iron indium silicide Fe$_2$InSi (P4/mmm) / GGA-PBEsol / net spin moment 0.36 μ_B/atom
Eu3SnZnTe5 (R3m), +3% biaxial strain in the (0001) plane / r²SCAN / net spin moment 2.10 μ_B/atom